compound	space group	system	theory	remark	result
tetragonal Ti4RuCoCu2(110) slab	No. 99	thickness t = 4.3 Å	r2SCAN	doubtful	WF 4.3 eV
HfPt2S3Se3	-	N replacing S (NS) (site 2 of 3) in a sheet, 1 out of 9	HSE06	doubtful: it includes the strain energy of another functional's geometry	ΔE_sub 3.4 eV
Y3Ru2Au	P4/mmm	(110) surface, 4.8 Å film	LDA	doubtful: it includes the strain energy of another functional's geometry	E_surf 1.5 J/m2
PdP3	Im-3	As substituting for P, 1 in 24	TM	-	density of states within about 0.4 eV of the Fermi energy 0.394 states/eV per atom
2H-BaNiO3	No. 194	Sb replacing Ni (SbNi), 1 out of 12	HSE06	-	total magnetic moment per cell 1 Bohr magnetons; largest single-site spin moment (m_max) 0.426 Bohr magnetons
tetragonal TaNiGa(100) slab	No. 107	thickness t = 11.4 Å	HSE06	-	density of states within about 0.2 eV of the Fermi energy 0.552 states/eV per atom
Zr5Pb3As	P63/mcm	Sb substituting for As, 1 in 4	r²SCAN+SOC	doubtful: it includes the strain energy of another functional's geometry	ΔE_sub 1.6 eV
tetragonal MoIr2Al(110) slab	No. 123	thickness t = 6.0 Å	r2SCAN	-	WF 4.9 eV
orthorhombic Al2GaP2As	No. 44	-	r2SCAN	-	theoretical direct band gap 1.969 eV
tetragonal Zr4NiGa	No. 97	-	r2SCAN	-	density of states within about 0.4 eV of the Fermi energy 1.060 states/eV per atom
La2In	Pnma	(001) surface, 9.8 Å film	TM	-	theoretical band gap 0.0 eV
triclinic MgHgZn2Te2Se2	No. 1	-	DD-RSH-CAM	-	theoretical band gap 2.0 eV
triclinic ordered AlP0.5As0.5	No. 1	neutral P vacancy defect (VP) (site 3 of 4), 32-atom simulation cell, with respect to the elemental phases	PBEsol	doubtful: it relaxed to a cell whose proportions differ from the given one's by over 8%	formation enthalpy 3.9 eV
orthorhombic BaHfS3	No. 63	-	PET-OMAD-S (machine-learned potential)	-	lowest zone-centre optic mode frequency (negative when imaginary) 18.18 cm^-1
hexagonal La2Zn6Ge3	No. 189	Al replacing Zn (AlZn) (7-fold site), 1 out of 18	PBEsol	-	density of states within about 0.4 eV of the Fermi energy 0.221 states/eV per atom
monoclinic Zr2TiSe3Te3	No. 8	two-dimensional structure, number of layers: 1	LDA	doubtful	WF 5.2 eV